Computed values

Formula; System; Method; Result
Si(100)-(2×1), with one H on each dimer atom; reaction Si-H* + AlMe2(OiPr) → Si-Me* + AlHMe(OiPr) (ligand's swap with surface hydrogen), 1.18 nm² cell; r2SCAN+rVV10; "saddle-point distance R(Si···C) of the bond formed in the reaction 2.30 Å; saddle-point distance R(Al···H) of the bond formed in the reaction 1.70 Å; TS bond length of the scissile Si-H bond 1.68 Å; TS bond length of the scissile Al-C bond 2.08 Å"
α-quartz SiO2(0001) at a coverage of 9.7 F nm⁻²; etch step (*O)2SiF2 + CF2(g) → (*O)SiF2-CF2-*O (CF2 inserting into the Si-O back bond), 1.44 nm² cell; r2SCAN+rVV10; "Si-C distance at the transition state (a bond that the reaction forms) 1.88 Å; O-C distance at the transition state (a bond that the reaction forms) 1.65 Å; scissile Si–O bond length in the transition structure 1.89 Å; lower bound on the imaginary frequency of the transition state 231 1/cm"